First-principles data

hexagonal Hg2La (P6/mmm) | r2SCAN | average spin moment m_s per La site including the moments it induces: 0.22 μ_B
monoclinic C5H6MnN2O6 (P21/c) | r2SCAN+U+rVV10 | average spin moment m_s per Mn site including the moments it induces: 5 μ_B
rhombohedral B7Co3IO13 (R3c) | r2SCAN+U | average spin moment m_s per Co site including the moments it induces: 3 μ_B
Heusler Fe2GaV | r2SCAN | average spin moment m_s per Fe site including the moments it induces: 1.3 μ_B
cubic Mn2O7Pt2 (Fd-3m) | r2SCAN | average spin moment m_s per Mn site including the moments it induces: 3.99 μ_B
orthorhombic Fe4Ge2Si2Ti3 (Immm) | r2SCAN | average spin moment m_s per Fe site including the moments it induces: 1.9 μ_B
orthorhombic nickel(II) selenate (Pmn21) | r2SCAN+U | average spin moment m_s per Ni site including the moments it induces: 2 μ_B
tetragonal FeO8SnSr4 (P4/mmm) | r2SCAN | average spin moment m_s per Fe site including the moments it induces: 3.85 μ_B
monoclinic CrO8S2Tl (C2/m) | r2SCAN+U | average spin moment m_s per Cr site including the moments it induces: 3 μ_B
C10H10Cl4MnN2 (C2/c) | r2SCAN+rVV10 | average spin moment m_s per Mn site including the moments it induces: 5 μ_B
tetragonal CrIr2Zn2 (I4/mmm) | r2SCAN | average spin moment m_s per Cr site including the moments it induces: 2.27 μ_B
Co2RhSi2 (P4/mbm) | r2SCAN | average spin moment m_s per Co site including the moments it induces: 0.63 μ_B
tetragonal NbTiZr2 (P4/mmm) | r2SCAN (remark: With all its spins parallel, the crystal lies 71 meV per spin above this order in r2SCAN, which is far less than in the model. So its spins don't follow the model, and none of these values can be relied on) | average spin moment m_s per Ti site including the moments it induces: 2.67 μ_B | average spin moment m_s per Nb site including the moments it induces: 1.88 μ_B
Li2MnV(PO4)2 (P21/m) | r2SCAN+U | average spin moment m_s per Mn site including the moments it induces: 5 μ_B | average spin moment m_s per V site including the moments it induces: 3 μ_B
AgZn(SO4)2 (C2/m) | r2SCAN | average spin moment m_s per Ag site including the moments it induces: 1 μ_B
CaFeSi2 (P21/m) | r2SCAN | average spin moment m_s per Fe site including the moments it induces: 1.68 μ_B
tetragonal Br5ClRb2Ta (I4mm) | r2SCAN+rVV10 | average spin moment m_s per Ta site including the moments it induces: 1 μ_B
trigonal Li14Mn2S9 (P-3) | r2SCAN | average spin moment m_s per Mn site including the moments it induces: 5 μ_B
orthorhombic NiO4Te (Imma) | r2SCAN+U | average spin moment m_s per Ni site including the moments it induces: 2 μ_B
monoclinic EuGeK2Se5 (P21/c) | r2SCAN+U | average spin moment m_s per Eu site including the moments it induces: 6.97 μ_B
monoclinic F7Na3W (Cm) | r2SCAN+U | average spin moment m_s per W site including the moments it induces: 2 μ_B
cubic Cl6H8N2Re (Fm-3m) | r2SCAN+rVV10 | average spin moment m_s per Re site including the moments it induces: 3 μ_B
tetragonal BaNiO4Y (I4mm) | r2SCAN | average spin moment m_s per Ni site including the moments it induces: 1 μ_B
PrMnO3 (Pnma) | r2SCAN | average spin moment m_s per Mn site including the moments it induces: 3.99 μ_B
VI2Br (Amm2) | r2SCAN+U+rVV10 | average spin moment m_s per V site including the moments it induces: 2 μ_B
orthorhombic Br5IRb2V (Imm2) | r2SCAN+U+rVV10 | average spin moment m_s per V site including the moments it induces: 1 μ_B
monoclinic CuNiO8S2 (P21/c) | r2SCAN+U | average spin moment m_s per Cu site including the moments it induces: 1 μ_B | average spin moment m_s per Ni site including the moments it induces: 2 μ_B
cubic AsBa2CaO6 (Fm-3m) | r2SCAN | average spin moment m_s per O site including the moments it induces: 0.17 μ_B
trigonal GdO6PtSb (P312) | r2SCAN | average spin moment m_s per Gd site including the moments it induces: 7 μ_B
cubic perovskite potassium manganese trichloride | r2SCAN+U | average spin moment m_s per Mn site including the moments it induces: 5 μ_B
orthorhombic AcCsMnSe3 (Cmcm) | r2SCAN | average spin moment m_s per Mn site including the moments it induces: 4.94 μ_B
Cs2MgNiCl6 (P-3m1) | r2SCAN+U+rVV10 | average spin moment m_s per Ni site including the moments it induces: 2 μ_B